Q: What does HSE06 give for PdAuCoSn$_{2}$ (space group No. 156)?
A: The computed band gap is 0.00 eV.